Simulation summary

When LiNb2OTe4Cl10 (P1) is calculated with r²SCAN+rVV10, the Te 5p electron count per atom (filled states) is 3.7, the E_F-referenced center of mass of the occupied Te 5p partial DOS is -3.15 eV, the Cl 3p electron count per atom (filled states) is 5.4 and the E_F-referenced center of mass of the occupied Cl 3p partial DOS is -3.97 eV.
When ZnV2O2F8 (P-1, #2) is calculated with r²SCAN+rVV10, the Zn 3d electron count per atom (filled states) is 9.9, the centre of gravity of the occupied Zn 3d states with respect to the top of the valence band is -2.36 eV, the V 3d electron count per atom (filled states) is 2.8, the centre of gravity of the occupied V 3d states with respect to the top of the valence band is -2.68 eV, the O 2p electron count per atom (filled states) is 4.3 and the centre of gravity of the occupied O 2p states with respect to the top of the valence band is -1.04 eV.
When Ti3CS (Cmcm, #63) is calculated with DFT (r2SCAN), the Ti 3d electron count per atom (filled states) is 3.0, the E_F-referenced center of mass of the occupied Ti 3d partial DOS is -2.46 eV, the C 2p electron count per atom (filled states) is 3.4, the E_F-referenced center of mass of the occupied C 2p partial DOS is -3.73 eV, the S 3p electron count per atom (filled states) is 4.6 and the E_F-referenced center of mass of the occupied S 3p partial DOS is -6.21 eV.
We ran r²SCAN+rVV10 on C9H14F5PSe (P-1, #2) and found that its Se 4p electron count per atom (filled states) is 4.6, its centre of gravity of the occupied Se 4p states with respect to the top of the valence band is -0.77 eV, its F 2p electron count per atom (filled states) is 5.1 and its centre of gravity of the occupied F 2p states with respect to the top of the valence band is -6.82 eV.